surface reaction SiH3CH3(ad) → SiH2CH3(ad) + H(ad) on the Si termination of C54-TiSi2(111) in the presence of 8.8 preadsorbed Br atoms per nm², lateral cell area: 1.36 nm²
functional: r²SCAN+rVV10//rev-vdW-DF2
remark: the same calculation in rev-vdW-DF2 missed its lab check on clean surfaces' barriers; the surface itself rearranges; an adsorbed state may be short-lived; the layer has a lower arrangement that the search missed; the search may have missed a lower arrangement of the layer; may include a further rebuilding of the surface; the layer is metastable
E_a from the adsorbed reactant: 1.06 eV